{"compound": "CrLiTe2", "space_group": "P-3m1", "method": "r²SCAN+rVV10", "volume [Å³ per atom]": 23.1}
{"compound": "La2SbH3", "space_group": "P-3m1", "method": "r²SCANh", "theoretical least direct gap [eV]": 1.85, "theoretical band gap with spin-orbit coupling [eV]": 1.33, "density [g/cm³]": 6.01, "energy above competing phases [meV/atom]": 23}